Q: What does PET-OMat-S (machine-learned potential) give for Fe8Zn in I4/mmm, no. 139 (remark: without LO-TO splitting)?
A: The ω_max(Γ) is 276 1/cm.

Task: estimate the PET-OMAD-S (machine-learned potential) result for CuCdAlS3 in Cm, no. 8 (remark: without LO-TO splitting).
Answer: ω_max(Γ) 457 1/cm

Task: estimate the PBEsol result for Y3PdAg2 in P-3m1, no. 164 (remark: without LO-TO splitting).
Answer: ω_max(Γ) 154 1/cm

Q: What does PBEsol give for V4Cr3 in Cm, no. 8 (remark: without LO-TO splitting)?
A: The ω_max(Γ) is 323 1/cm.